Relaxed structures from a DFT study of Ba on Al's site in Ga3AlAs4 (P-43m)

They can include metastable forms and reference structures, such as a clean host or a free molecule. Learned potentials proposed many of the starting structures, and made any amorphous part.

A periodic cell (Al11As48BaGa36, charge -1), relaxed in r2SCAN with forces of up to 0.12 eV/Å left:
96
Lattice="5.6712 11.3425 5.6712 5.6712 5.6712 -11.3425 -5.6712 11.3425 -5.6712" pbc="T T T"
As 4.239 12.761 -12.76
As 1.41 15.621 -12.794
As 4.256 24.121 -12.751
As 4.278 18.442 -12.717
Ga 2.82 14.187 -11.36
Al -0.015 17.002 -11.353
Al 5.662 11.339 -11.345
Al 5.654 17.001 -11.324
Ga 2.825 19.856 -11.327
Al 5.644 22.69 -11.322
Al 0.002 11.264 -11.248
As 4.257 9.909 -9.938
As 1.421 12.757 -9.932
As 7.079 12.752 -9.919
As -1.428 15.592 -9.928
As 4.239 15.583 -9.917
As 1.402 18.419 -9.927
As 7.034 18.427 -9.926
As 4.231 21.274 -9.899
As 7.067 24.129 -9.935
Ga 5.749 8.54 -8.512
Ga 2.84 11.331 -8.528
Ga 8.51 11.352 -8.492
Ga 0 14.169 -8.516
Ga 5.671 14.171 -8.494
Ga 2.827 17.007 -8.502
Ga 5.645 19.848 -8.489
Ga 2.792 22.669 -8.469
Ga 8.452 22.701 -8.485
Ga 5.637 25.386 -8.371
As 4.268 7.078 -7.125
As 1.415 9.919 -7.096
As 4.236 12.745 -7.089
As -1.412 12.766 -7.094
As 1.41 15.588 -7.093
As 7.095 15.599 -7.083
As 4.244 18.414 -7.074
As 1.384 21.241 -7.063
As 7.043 21.285 -7.075
As 7.08 9.96 -7.043
As 4.233 23.968 -6.941
Ga 2.803 8.459 -5.695
Al -0.009 11.338 -5.678
Al 5.56 11.265 -5.657
Ga 2.824 14.168 -5.67
Ga -2.764 14.254 -5.673
Al 0.028 17.029 -5.681
Al 5.667 16.993 -5.659
Ga 2.836 19.841 -5.658
Ga 8.509 19.857 -5.743
Ga 8.371 14.047 -5.648
Ba 10.883 16.619 -5.074
As -1.435 9.932 -4.266
As 1.401 12.753 -4.251
As 1.433 18.409 -4.265
As 7.106 18.416 -4.269
As 1.384 7.081 -4.245
As 4.18 9.859 -4.239
As 6.933 12.631 -4.23
As -4.09 12.916 -4.211
As 4.245 15.579 -4.246
As -1.367 15.654 -4.244
As 4.264 21.211 -4.214
As 9.105 14.78 -3.448
Ga 2.819 5.668 -2.838
Ga -0.024 8.519 -2.841
Ga 5.652 8.487 -2.83
Ga 2.798 11.322 -2.823
Ga -2.798 11.416 -2.838
Ga -0.003 14.185 -2.825
Ga 5.63 14.151 -2.796
Ga 2.83 16.998 -2.826
Ga 0.052 19.846 -2.844
Ga 5.682 19.804 -2.816
Ga 2.848 22.661 -2.838
Ga 8.35 16.975 -2.694
As 1.461 21.254 -1.485
As 1.411 4.26 -1.422
As 4.241 7.073 -1.412
As 1.389 9.911 -1.397
As 4.208 12.733 -1.39
As 1.397 15.604 -1.397
As 4.254 18.404 -1.408
As 6.936 15.581 -1.263
Ga 2.827 19.867 -0.065
Ga 2.833 8.5 0.012
Al 5.643 11.325 0.023
Ga 8.471 14.148 0.03
Ga 2.793 14.167 0.019
Al 5.564 17.023 0.091
As 4.238 9.91 1.439
As 7.064 12.739 1.44
As 4.172 15.609 1.448
Ga 2.822 11.39 2.819
Ga 5.643 14.207 2.81
As 4.214 12.837 4.152

A periodic cell (Al5As24BaGa18, charge -1), relaxed in r2SCAN with forces of up to 0.13 eV/Å left:
48
Lattice="-5.6712 -5.6712 5.6712 -5.6712 5.6712 5.6712 -5.6712 0 -11.3425" pbc="T T T"
As -7.098 1.336 -7.155
Al -5.638 0.013 -5.755
Ga -8.413 -2.768 -5.666
Ga -8.502 2.751 -5.725
Ba -11.259 -4.964 -5.618
As -6.992 -1.35 -4.277
As -9.925 1.376 -4.256
As -4.272 1.388 -4.337
As -9.336 -3.723 -3.653
Ga -2.9 -0.1 -2.908
Ga -8.513 -0.044 -2.851
Ga -5.654 2.81 -2.876
Ga -5.707 -2.858 -2.8
Ga -14.181 -0.131 -2.802
Ga -11.392 2.751 -2.831
Ga -11.351 -2.773 -2.734
As -7.096 1.417 -1.476
As -4.255 -1.474 -1.404
As -12.785 1.348 -1.377
As -9.939 4.171 -1.43
As -9.958 -1.333 -1.327
Al -5.667 0.027 -0.09
Ga -8.509 -2.825 -0.007
Ga -8.512 2.781 -0.003
Al -11.362 0.034 0.091
As -7.073 -1.34 1.326
As -12.77 -1.479 1.391
As -4.246 1.351 1.371
As -7.085 4.174 1.422
As -9.93 1.421 1.474
Ga -5.689 -2.783 2.729
Ga -2.845 -0.131 2.782
Ga -8.511 -0.042 2.845
Ga -5.638 2.753 2.824
Ga -14.13 -0.103 2.891
As -7.565 -3.856 3.765
As -4.23 4.109 4.221
As -4.288 -1.451 4.266
As -10.019 -1.367 4.263
As -12.742 1.374 4.335
As -7.1 1.379 4.251
Ga -8.61 -2.788 5.647
Al -11.37 0 5.746
Al -5.676 -0.017 5.666
Ga -8.521 2.759 5.713
As -7.07 -1.458 7.054
As -9.925 1.343 7.143
As -7.112 4.118 7.103

A periodic cell (Al11As48BaGa36, charge -1), relaxed in r2SCAN:
96
Lattice="5.6712 11.3425 5.6712 5.6712 5.6712 -11.3425 -5.6712 11.3425 -5.6712" pbc="T T T"
Ba 0.549 17.268 -16.452
As 1.379 15.623 -12.811
Al 0.019 11.36 -11.366
Ga 2.817 14.212 -11.382
Al -0.012 17.042 -11.368
Ga 2.826 19.9 -11.346
As 4.232 9.937 -9.955
As 1.413 12.788 -9.954
As 4.253 15.605 -9.952
As -1.428 15.622 -9.947
As 1.406 18.456 -9.947
As 4.249 21.309 -9.932
Ga 2.82 11.359 -8.531
Ga -0.023 14.182 -8.535
Ga 5.654 14.187 -8.518
Ga 2.838 17.027 -8.544
Ga 5.666 19.878 -8.524
Ga 2.816 22.705 -8.507
Ga 5.562 25.511 -8.519
Ga 5.652 8.638 -8.417
As 4.224 7.088 -7.126
As 1.399 9.949 -7.105
As -1.45 12.759 -7.121
As 4.226 12.777 -7.098
As 1.415 15.603 -7.142
As 7.071 15.609 -7.111
As 4.252 18.445 -7.119
As 1.398 21.286 -7.1
As 7.073 21.313 -7.122
As 4.229 24.089 -7.053
As 7.049 10.069 -6.983
Al -0.024 5.691 -5.654
Ga 2.809 8.51 -5.697
Al -0.021 11.37 -5.687
Ga 8.411 14.124 -5.684
Ga 2.815 14.2 -5.69
Ga -2.741 14.31 -5.696
Al 5.666 17.03 -5.692
Al 0.077 17.083 -5.748
Ga 2.862 19.89 -5.704
Ga 8.494 19.86 -5.75
Al 5.597 11.411 -5.598
As 1.392 7.116 -4.26
As 4.204 9.931 -4.261
As -1.465 9.955 -4.294
As 1.398 12.782 -4.266
As 4.244 15.614 -4.275
As -1.309 15.742 -4.294
As 1.465 18.443 -4.326
As 7.092 18.442 -4.283
As 4.313 21.28 -4.31
As 7.017 12.768 -4.206
As 9.702 15.463 -4.192
As -3.498 13.577 -3.504
Ga 2.815 5.687 -2.855
Ga -0.039 8.538 -2.858
Ga 5.654 8.53 -2.857
Ga 2.838 17.036 -2.859
Ga -0.004 19.805 -2.928
Ga 5.679 19.853 -2.865
Ga 2.848 22.642 -2.915
Ga 2.803 11.355 -2.837
Ga 0.001 14.231 -2.848
Ga 5.643 14.221 -2.812
Ga 8.429 16.969 -2.825
Ga -2.704 11.401 -2.705
As 1.479 21.148 -1.63
As 1.391 4.266 -1.443
As -1.437 7.108 -1.437
As 4.247 7.105 -1.447
As 1.393 9.933 -1.425
As 4.227 12.775 -1.423
As 1.416 15.639 -1.424
As 7.034 15.611 -1.357
As 4.289 18.42 -1.444
As -1.431 18.457 -1.436
As -1.292 12.804 -1.298
Ga 2.826 19.844 -0.109
Al -0.013 5.688 -0.017
Ga 2.827 8.516 -0.022
Al 5.653 11.36 -0.008
Ga 2.82 14.204 -0.007
Ga 8.482 14.183 0.006
Al -0.011 17.056 -0.015
Al 0.069 11.35 0.064
As 1.403 7.1 1.4
As 4.235 9.936 1.395
As 1.442 12.786 1.443
As 7.063 12.772 1.417
As 4.222 15.641 1.397
As 1.392 18.491 1.39
Ga 2.833 5.691 2.832
Ga 5.597 14.19 2.818
Ga 2.803 17.056 2.799
Ga 2.856 11.376 2.851
As 4.236 12.784 4.231

A periodic cell (Al5As24BaGa18, charge -1), relaxed in r2SCAN:
48
Lattice="-5.6712 -5.6712 5.6712 -5.6712 5.6712 5.6712 -5.6712 0 -11.3425" pbc="T T T"
Ga -8.503 -0.123 -8.48
As -7.072 1.356 -7.123
As -9.848 4.12 -7.076
As -9.93 -1.448 -7.008
Al -5.677 -0.033 -5.735
Ga -8.455 2.767 -5.676
Ga -8.454 -2.838 -5.576
Al -11.339 -0.011 -5.644
As -4.323 1.409 -4.357
As -12.709 -1.447 -4.231
As -7.022 -1.392 -4.229
As -9.894 1.391 -4.23
As -9.754 -4.189 -4.074
As -12.811 4.027 -4.087
Ga -2.917 -0.026 -2.928
Ga -11.263 -2.841 -2.775
Ga -5.643 -2.83 -2.792
Ga -14.148 -0.111 -2.767
Ga -8.482 -0.012 -2.827
Ga -11.327 2.724 -2.744
As -7.067 1.452 -1.454
As -7.088 -4.205 -1.351
As -9.926 -1.359 -1.365
As -4.197 -1.447 -1.37
As -9.895 4.209 -1.403
As -12.768 1.356 -1.333
Al -5.629 0.059 -0.087
Ga -8.509 -2.779 0.03
Ga -8.485 2.814 0.024
Al -11.337 0.005 0.074
As -7.041 -1.288 1.332
As -12.756 -1.433 1.429
As -4.189 1.352 1.382
As -9.912 1.426 1.458
As -7.054 4.212 1.454
Ga -11.318 -2.815 2.816
Ga -5.657 -2.735 2.774
Ga -5.571 2.773 2.84
Ga -14.112 -0.013 2.911
Ga -8.489 0.003 2.854
As -7.83 -3.516 3.516
As -10.034 -1.294 4.284
As -7.062 1.407 4.273
Ba -6.154 -5.185 5.388
Ga -8.603 -2.704 5.685
Al -11.409 0.06 5.746
Ga -8.512 2.738 5.769
As -9.945 1.341 7.189

A periodic cell (Al5As24BaGa18, charge +2, net moment 1 μB), relaxed in HSE06:
48
Lattice="-5.6712 -5.6712 5.6712 -5.6712 5.6712 5.6712 -5.6712 0 -11.3425" pbc="T T T"
Ga -8.595 -0.084 -8.223
As -6.991 1.393 -7.145
As -9.974 4.232 -6.971
As -10.073 -1.438 -6.926
Ga -8.422 2.84 -5.78
Al -5.636 -0.028 -5.722
Ga -8.565 -2.809 -5.558
As -9.747 1.316 -4.351
As -9.947 -4.31 -4.319
As -6.98 -1.449 -4.272
As -12.793 -1.417 -4.198
As -13.077 3.39 -3.413
Ga -2.873 -0.064 -2.962
Ga -11.244 -2.843 -2.903
Ga -8.373 -0.044 -2.864
Ga -10.803 2.843 -2.875
As -12.981 1.607 -1.626
As -7.077 -4.188 -1.455
As -9.901 -1.366 -1.489
As -7.003 1.461 -1.507
As -9.716 4.319 -1.366
As -4.134 -1.445 -1.336
Al -11.252 0.096 -0.105
Al -5.616 0.051 -0.083
Ga -8.502 -2.785 -0.047
Ga -8.389 2.795 0.002
Ba -1.054 -0.164 0.212
As -9.926 -4.238 1.332
As -12.734 -1.314 1.274
As -7.074 -1.32 1.309
As -4.155 1.307 1.425
As -9.88 1.444 1.378
As -7.01 4.185 1.436
Ga -11.319 -2.758 2.716
Ga -5.608 -2.694 2.701
Ga -8.488 0.006 2.806
Ga -14.121 0.094 2.751
Ga -11.249 2.832 2.845
Ga -5.527 2.812 2.868
As -7.463 -3.795 3.793
As -9.978 -1.35 4.212
As -7.058 1.414 4.222
Al -11.469 -0.018 5.612
Ga -8.603 -2.713 5.705
Ga -8.584 2.541 5.745
Al -5.775 0.038 5.75
As -10.085 1.267 7.113
Ga -8.655 -0.121 8.534

A periodic cell (Al5As24BaGa18, charge +1), relaxed in HSE06:
48
Lattice="-5.6712 -5.6712 5.6712 -5.6712 5.6712 5.6712 -5.6712 0 -11.3425" pbc="T T T"
Ga -8.554 -0.01 -8.351
As -7.025 1.418 -7.103
As -9.942 -1.44 -6.975
As -9.932 4.263 -7.003
Al -5.671 -0.035 -5.71
Ga -8.476 2.837 -5.709
Ga -8.474 -2.881 -5.579
Al -11.366 0.01 -5.618
As -9.93 -4.307 -4.293
As -9.855 1.38 -4.274
As -12.728 -1.43 -4.216
As -7.026 -1.423 -4.238
As -13.078 3.722 -3.735
Ga -2.894 -0.014 -3.012
Ga -11.221 -2.858 -2.855
Ga -14.17 -0.086 -2.753
Ga -8.455 -0.019 -2.84
Ga -11.153 2.674 -2.683
As -7.077 -4.217 -1.439
As -9.909 -1.377 -1.416
As -4.159 -1.403 -1.398
As -7.05 1.429 -1.444
As -9.847 4.266 -1.397
As -12.756 1.355 -1.34
Al -5.623 0.04 -0.061
Ga -8.485 -2.8 -0.046
Ba -1.043 0.029 -0.015
Ga -8.458 2.821 0.004
Al -11.317 -0.032 0.053
As -9.96 -4.215 1.321
As -7.059 -1.345 1.339
As -12.758 -1.427 1.423
As -9.887 1.423 1.412
As -4.17 1.375 1.378
As -7.024 4.212 1.425
Ga -5.52 -2.706 2.706
Ga -11.335 -2.818 2.812
Ga -14.167 0.042 2.798
Ga -8.464 0.029 2.821
Ga -11.28 2.834 2.837
Ga -5.519 2.848 2.856
As -7.487 -3.701 3.7
As -9.979 -1.317 4.219
As -7.011 1.415 4.225
Ga -8.593 -2.654 5.681
Al -11.415 0.026 5.66
Ga -8.536 2.667 5.664
As -9.931 1.31 7.115

A periodic cell (Al5As24BaGa18, charge +1), relaxed in HSE06:
48
Lattice="-5.6712 -5.6712 5.6712 -5.6712 5.6712 5.6712 -5.6712 0 -11.3425" pbc="T T T"
Ga -8.562 -0.008 -8.349
As -7.031 1.419 -7.108
As -9.944 -1.441 -6.971
As -9.924 4.258 -7.011
Al -5.676 -0.034 -5.715
Ga -8.474 2.836 -5.707
Ga -8.472 -2.883 -5.58
Al -11.364 0.011 -5.614
As -9.924 -4.301 -4.282
As -9.852 1.381 -4.269
As -12.73 -1.43 -4.217
As -7.028 -1.422 -4.24
As -13.096 3.699 -3.712
Ga -2.901 -0.013 -3.014
Ga -11.225 -2.855 -2.852
Ga -14.167 -0.082 -2.757
Ga -8.453 -0.021 -2.837
Ga -11.15 2.665 -2.672
As -7.078 -4.214 -1.436
As -9.91 -1.376 -1.415
As -4.165 -1.408 -1.403
As -7.049 1.433 -1.448
As -9.846 4.265 -1.395
As -12.751 1.35 -1.336
Al -5.623 0.044 -0.068
Ga -8.486 -2.798 -0.045
Ba -0.981 0.031 -0.009
Ga -8.457 2.82 0.004
Al -11.316 -0.034 0.058
As -9.966 -4.217 1.315
As -7.054 -1.34 1.332
As -12.758 -1.428 1.424
As -9.884 1.422 1.412
As -4.173 1.379 1.378
As -7.027 4.215 1.426
Ga -5.517 -2.695 2.698
Ga -11.334 -2.819 2.809
Ga -14.164 0.04 2.802
Ga -8.462 0.028 2.818
Ga -11.285 2.831 2.832
Ga -5.524 2.848 2.856
As -7.5 -3.685 3.683
As -9.982 -1.316 4.216
As -7.013 1.413 4.228
Ga -8.595 -2.652 5.681
Al -11.418 0.025 5.659
Ga -8.542 2.665 5.663
As -9.938 1.307 7.114

A periodic cell (Al5As24BaGa18, net moment 1 μB), relaxed in HSE06:
48
Lattice="-5.6712 -5.6712 5.6712 -5.6712 5.6712 5.6712 -5.6712 0 -11.3425" pbc="T T T"
Ga -8.568 -0.024 -8.379
As -7.037 1.408 -7.124
As -9.954 -1.433 -6.979
As -9.901 4.237 -7.033
Al -5.671 -0.023 -5.727
Ga -8.468 2.82 -5.709
Ga -8.454 -2.862 -5.607
Al -11.368 0.005 -5.618
As -9.869 -4.266 -4.256
As -9.87 1.388 -4.268
As -12.731 -1.431 -4.217
As -7.019 -1.412 -4.246
As -13.138 3.715 -3.737
Ga -2.892 -0.008 -2.988
Ga -11.223 -2.846 -2.843
Ga -14.158 -0.068 -2.763
Ga -8.462 -0.016 -2.845
Ga -11.211 2.692 -2.706
As -7.054 1.439 -1.459
As -7.072 -4.215 -1.421
As -9.902 -1.376 -1.4
As -4.173 -1.409 -1.405
As -9.861 4.254 -1.408
As -12.728 1.338 -1.326
Al -5.627 0.052 -0.08
Ga -8.475 -2.795 -0.021
Ba -0.904 0.064 0.001
Ga -8.472 2.815 0
Al -11.32 -0.043 0.071
As -9.962 -4.232 1.314
As -7.028 -1.329 1.328
As -12.756 -1.442 1.433
As -9.886 1.409 1.422
As -4.181 1.38 1.37
As -7.045 4.206 1.426
Ga -5.554 -2.725 2.726
Ga -11.316 -2.823 2.812
Ga -14.15 0.034 2.823
Ga -8.452 0.009 2.823
Ga -11.282 2.835 2.837
Ga -5.533 2.836 2.847
As -7.548 -3.683 3.679
As -9.985 -1.315 4.234
As -7.022 1.417 4.234
Ga -8.583 -2.675 5.671
Al -11.418 0.019 5.676
Ga -8.545 2.685 5.674
As -9.947 1.31 7.114

A periodic cell (Al5As24BaGa18, charge -1), relaxed in HSE06 with forces of up to 0.18 eV/Å left:
48
Lattice="-5.6712 -5.6712 5.6712 -5.6712 5.6712 5.6712 -5.6712 0 -11.3425" pbc="T T T"
Ga -8.481 -0.127 -8.507
As -7.059 1.344 -7.131
As -9.803 4.067 -7.125
As -9.914 -1.462 -7.032
Al -11.314 -0.015 -5.669
Al -5.658 -0.038 -5.743
Ga -8.432 2.747 -5.673
Ga -8.442 -2.841 -5.573
As -12.679 -1.458 -4.261
As -4.306 1.388 -4.348
As -7.008 -1.391 -4.234
As -9.898 1.385 -4.246
As -12.739 4.124 -4.186
As -9.729 -4.172 -4.028
Ga -2.897 -0.042 -2.915
Ga -11.261 -2.828 -2.758
Ga -14.116 -0.123 -2.793
Ga -8.482 -0.014 -2.833
Ga -11.334 2.759 -2.792
As -7.058 1.45 -1.47
As -4.194 -1.466 -1.382
As -9.916 -1.352 -1.354
As -12.758 1.372 -1.36
As -9.883 4.194 -1.407
As -7.07 -4.216 -1.345
Al -5.618 0.054 -0.112
Ga -8.507 -2.796 0.028
Ga -8.466 2.808 0.021
Al -11.332 0.022 0.064
As -7.042 -1.284 1.309
As -12.74 -1.431 1.421
As -4.191 1.334 1.374
As -9.896 1.421 1.456
As -7.039 4.207 1.452
Ga -5.659 -2.72 2.734
Ga -11.295 -2.815 2.809
Ga -5.576 2.743 2.823
Ga -14.091 -0.028 2.925
Ga -8.482 -0.011 2.858
Ga -11.311 2.828 2.872
As -7.825 -3.524 3.51
As -10.012 -1.31 4.292
As -7.061 1.398 4.267
Ba -5.967 -5.127 5.235
Ga -8.583 -2.739 5.688
Al -11.383 0.057 5.747
Ga -8.48 2.759 5.764
As -9.916 1.346 7.179

A periodic cell (Al5As24BaGa18, net moment 1 μB), relaxed in HSE06 with forces of up to 0.25 eV/Å left:
48
Lattice="-5.6712 -5.6712 5.6712 -5.6712 5.6712 5.6712 -5.6712 0 -11.3425" pbc="T T T"
As -7.116 1.338 -7.145
Ga -8.371 -2.773 -5.674
Al -5.651 0.014 -5.745
Ga -8.533 2.78 -5.738
Ba -11.314 -4.811 -5.607
As -9.93 1.385 -4.268
As -6.998 -1.357 -4.249
As -9.361 -3.805 -3.676
Ga -2.95 -0.124 -2.964
Ga -8.512 -0.009 -2.859
Ga -5.675 2.817 -2.87
Ga -14.19 -0.146 -2.802
Ga -11.395 2.757 -2.842
Ga -11.355 -2.763 -2.696
As -7.095 1.417 -1.461
As -4.25 -1.468 -1.393
As -12.774 1.333 -1.394
As -9.95 4.178 -1.421
As -9.925 -1.334 -1.339
Al -5.664 0.023 -0.075
Ga -8.502 -2.818 0.004
Ga -8.507 2.794 -0.007
Al -11.354 0.024 0.083
As -9.963 -4.255 1.331
As -7.078 -1.349 1.35
As -12.775 -1.473 1.382
As -4.245 1.346 1.393
As -7.075 4.18 1.412
As -9.919 1.42 1.455
Ga -5.677 -2.802 2.719
Ga -2.844 -0.151 2.789
Ga -8.504 -0.019 2.847
Ga -5.632 2.772 2.838
Ga -11.343 2.818 2.864
Ga -14.071 -0.13 2.955
As -7.556 -3.928 3.765
As -10.007 -1.37 4.24
As -4.289 -1.48 4.283
As -12.722 1.412 4.335
As -7.088 1.381 4.253
As -4.291 4.182 4.266
Ga -8.628 -2.798 5.641
Al -11.36 -0.004 5.734
Al -5.676 -0.023 5.668
Ga -8.505 2.763 5.709
As -7.064 -1.482 7.05
As -9.91 1.337 7.13
As -7.087 4.142 7.077

A periodic cell (Al5As24BaGa18, charge +3), relaxed in HSE06 with forces of up to 0.11 eV/Å left:
48
Lattice="-5.6712 -5.6712 5.6712 -5.6712 5.6712 5.6712 -5.6712 0 -11.3425" pbc="T T T"
Ga -8.673 -0.104 -8.224
As -7.041 1.362 -7.158
As -10.032 4.268 -6.926
Ga -8.465 2.834 -5.799
Ga -8.483 -2.737 -5.665
Al -5.612 -0.002 -5.74
As -9.757 1.295 -4.365
As -6.949 -1.426 -4.292
As -9.69 -4.085 -4.067
As -13.093 3.386 -3.433
Ga -2.856 -0.106 -2.951
Ga -8.368 -0.047 -2.886
Ga -10.804 2.847 -2.918
Ga -11.388 -2.772 -2.848
As -12.988 1.587 -1.677
As -7.062 -4.192 -1.473
As -9.886 -1.379 -1.498
As -7.007 1.447 -1.524
As -9.732 4.281 -1.362
As -4.142 -1.444 -1.338
Ga -8.497 -2.815 -0.053
Al -11.243 0.103 -0.123
Al -5.624 0.052 -0.085
Ga -8.381 2.765 -0.001
Ba -0.92 0.07 0.489
As -12.7 -1.365 1.226
As -9.895 -4.261 1.334
As -7.085 -1.33 1.285
As -4.186 1.325 1.441
As -9.874 1.427 1.371
As -7.013 4.173 1.416
Ga -11.302 -2.794 2.701
Ga -5.641 -2.722 2.665
Ga -14.015 -0.066 2.804
Ga -8.486 -0.015 2.794
Ga -11.229 2.831 2.829
Ga -5.561 2.832 2.891
As -7.452 -3.852 3.808
As -9.99 -1.361 4.184
As -7.072 1.398 4.214
As -4.461 -1.472 4.412
Al -11.467 -0.036 5.601
Ga -8.64 -2.732 5.672
Ga -8.569 2.569 5.719
Al -5.8 0.037 5.751
As -7.19 -1.406 7.124
As -10.087 1.279 7.072
Ga -8.726 -0.122 8.531

A periodic cell (Al5As24BaGa18, charge +2, net moment 1 μB), relaxed in DD-RSH-CAM:
48
Lattice="-5.6712 -5.6712 5.6712 -5.6712 5.6712 5.6712 -5.6712 0 -11.3425" pbc="T T T"
Ga -8.596 -0.089 -8.218
As -6.986 1.392 -7.15
As -10.079 -1.439 -6.913
As -9.987 4.245 -6.949
Ga -8.421 2.839 -5.784
Al -5.638 -0.028 -5.724
Ga -8.56 -2.814 -5.557
As -9.748 1.309 -4.358
As -9.958 -4.327 -4.339
As -6.972 -1.45 -4.273
As -12.794 -1.414 -4.194
As -13.081 3.39 -3.412
Ga -2.87 -0.068 -2.961
Ga -11.238 -2.847 -2.912
Ga -8.371 -0.046 -2.864
Ga -10.797 2.841 -2.873
As -12.969 1.607 -1.627
As -7.079 -4.186 -1.455
As -9.906 -1.363 -1.489
As -6.998 1.461 -1.509
As -9.715 4.325 -1.361
As -4.128 -1.442 -1.325
Al -11.256 0.102 -0.113
Al -5.614 0.055 -0.085
Ga -8.504 -2.783 -0.045
Ga -8.388 2.792 0.003
Ba -1.087 -0.161 0.209
As -9.928 -4.242 1.33
As -12.732 -1.307 1.265
As -7.068 -1.315 1.305
As -4.151 1.3 1.426
As -9.884 1.439 1.374
As -7.004 4.183 1.437
Ga -11.317 -2.753 2.711
Ga -5.6 -2.692 2.7
Ga -14.124 0.095 2.746
Ga -8.486 0.006 2.807
Ga -11.24 2.834 2.851
Ga -5.515 2.814 2.871
As -7.465 -3.789 3.787
As -9.982 -1.345 4.215
As -7.052 1.417 4.222
Al -11.476 -0.018 5.611
Ga -8.604 -2.712 5.707
Ga -8.582 2.537 5.749
Al -5.782 0.04 5.753
As -10.089 1.256 7.113
Ga -8.656 -0.123 8.545

A periodic cell (Al5As24BaGa18, charge +1), relaxed in DD-RSH-CAM:
48
Lattice="-5.6712 -5.6712 5.6712 -5.6712 5.6712 5.6712 -5.6712 0 -11.3425" pbc="T T T"
Ga -8.556 -0.01 -8.346
As -7.021 1.419 -7.104
As -9.947 -1.438 -6.965
As -9.944 4.277 -6.987
Al -5.674 -0.035 -5.712
Ga -8.476 2.84 -5.711
Ga -8.475 -2.883 -5.579
Al -11.371 0.011 -5.615
As -9.94 -4.321 -4.308
As -9.855 1.377 -4.281
As -12.727 -1.429 -4.213
As -7.022 -1.423 -4.24
As -13.082 3.714 -3.727
Ga -2.894 -0.016 -3.016
Ga -11.216 -2.861 -2.86
Ga -8.454 -0.02 -2.841
Ga -14.172 -0.087 -2.748
Ga -11.145 2.673 -2.681
As -7.077 -4.216 -1.44
As -9.913 -1.374 -1.415
As -4.155 -1.398 -1.392
As -7.047 1.427 -1.443
As -9.846 4.272 -1.393
As -12.752 1.354 -1.339
Al -5.621 0.042 -0.062
Ga -8.485 -2.798 -0.045
Ba -1.067 0.029 -0.016
Ga -8.456 2.821 0.005
Al -11.318 -0.032 0.054
As -9.965 -4.218 1.315
As -7.052 -1.343 1.336
As -12.755 -1.426 1.421
As -9.889 1.419 1.41
As -4.167 1.372 1.375
As -7.017 4.211 1.426
Ga -5.511 -2.705 2.704
Ga -11.332 -2.819 2.812
Ga -14.169 0.043 2.794
Ga -8.461 0.028 2.821
Ga -11.274 2.837 2.841
Ga -5.51 2.85 2.858
As -7.493 -3.693 3.693
As -9.983 -1.31 4.221
As -7.003 1.414 4.224
Ga -8.594 -2.651 5.681
Al -11.421 0.027 5.659
Ga -8.535 2.662 5.662
As -9.934 1.3 7.112

A periodic cell (Al5As24BaGa18, net moment 1 μB), relaxed in DD-RSH-CAM:
48
Lattice="-5.6712 -5.6712 5.6712 -5.6712 5.6712 5.6712 -5.6712 0 -11.3425" pbc="T T T"
Ga -8.571 -0.024 -8.376
As -7.034 1.408 -7.126
As -9.959 -1.431 -6.97
As -9.911 4.249 -7.018
Al -5.674 -0.023 -5.73
Ga -8.468 2.822 -5.711
Ga -8.452 -2.864 -5.609
Al -11.371 0.006 -5.615
As -9.877 -4.277 -4.27
As -9.87 1.385 -4.274
As -12.729 -1.43 -4.214
As -7.014 -1.411 -4.249
As -13.142 3.71 -3.731
Ga -2.892 -0.01 -2.992
Ga -11.218 -2.849 -2.847
Ga -14.159 -0.068 -2.758
Ga -8.462 -0.018 -2.846
Ga -11.204 2.692 -2.706
As -7.052 1.437 -1.459
As -7.071 -4.215 -1.421
As -9.906 -1.373 -1.398
As -4.169 -1.405 -1.4
As -9.861 4.259 -1.404
As -12.722 1.336 -1.325
Al -5.626 0.054 -0.082
Ga -8.474 -2.793 -0.019
Ba -0.924 0.065 0.002
Ga -8.471 2.814 0.001
Al -11.321 -0.044 0.073
As -9.966 -4.236 1.308
As -7.02 -1.326 1.325
As -12.754 -1.442 1.432
As -9.888 1.405 1.421
As -4.178 1.377 1.365
As -7.039 4.204 1.427
Ga -5.547 -2.724 2.725
Ga -11.312 -2.824 2.813
Ga -14.151 0.035 2.82
Ga -8.448 0.008 2.824
Ga -11.277 2.836 2.839
Ga -5.525 2.837 2.849
As -7.552 -3.676 3.672
As -9.989 -1.308 4.236
As -7.015 1.416 4.234
Ga -8.584 -2.671 5.671
Al -11.424 0.019 5.676
Ga -8.545 2.681 5.673
As -9.949 1.301 7.111

A periodic cell (Al5As24BaGa18, charge -1), relaxed in DD-RSH-CAM with forces of up to 0.15 eV/Å left:
48
Lattice="-5.6712 -5.6712 5.6712 -5.6712 5.6712 5.6712 -5.6712 0 -11.3425" pbc="T T T"
Ga -8.484 -0.134 -8.509
As -7.062 1.34 -7.133
As -9.807 4.068 -7.118
As -9.918 -1.465 -7.028
Al -11.315 -0.013 -5.671
Al -5.661 -0.04 -5.75
Ga -8.429 2.745 -5.67
Ga -8.441 -2.841 -5.573
As -4.311 1.381 -4.355
As -12.674 -1.459 -4.265
As -7.005 -1.388 -4.237
As -9.901 1.382 -4.248
As -12.73 4.128 -4.193
As -9.729 -4.174 -4.026
Ga -2.899 -0.043 -2.916
Ga -11.263 -2.827 -2.756
Ga -14.114 -0.128 -2.792
Ga -8.482 -0.016 -2.833
Ga -11.333 2.758 -2.792
As -7.056 1.452 -1.473
As -4.191 -1.466 -1.378
As -12.758 1.369 -1.359
As -9.884 4.192 -1.406
As -7.07 -4.215 -1.342
As -9.92 -1.348 -1.349
Al -5.615 0.059 -0.12
Ga -8.509 -2.795 0.033
Ga -8.464 2.807 0.024
Al -11.332 0.024 0.066
As -7.038 -1.274 1.3
As -12.735 -1.43 1.42
As -4.188 1.329 1.369
As -9.896 1.417 1.457
As -7.035 4.209 1.455
Ga -5.661 -2.715 2.73
Ga -11.287 -2.815 2.808
Ga -5.573 2.739 2.822
Ga -14.087 -0.032 2.928
Ga -8.481 -0.017 2.86
Ga -11.309 2.829 2.873
As -7.833 -3.515 3.501
As -10.019 -1.302 4.298
As -7.06 1.397 4.269
Ba -5.967 -5.118 5.232
Ga -8.586 -2.736 5.686
Al -11.387 0.061 5.753
Ga -8.481 2.756 5.768
As -9.918 1.341 7.186
